crystal  system  method  remark  preferred charge state for a Fermi level at the valence band top of amorphous InGaZn₄O₇ [e]  q at E_F = E_CBM of amorphous InGaZn₄O₇ [e]
O-deficient site (V_O) with 2 H added, close to the a-Al₂O₃/a-InGaZn₄O₇ interface  2.2 Å into the amorphous InGaZn4O7 from interface 1  HISS  one site in one model; shallow levels aren't counted; the passivant doesn't stay bonded at the defect; includes a wider rearrangement of the stack  4  0.00
oxygen-vacancy–hydrogen complex near the interface of an amorphous HfO₂ film on amorphous InGaZn₄O₇  1.0 Å into the amorphous HfO2 from interface 1  TASK  one site in one model; shallow levels aren't counted; the passivant doesn't stay bonded at the defect; includes a wider rearrangement of the stack; its depth differs with its charge  3  1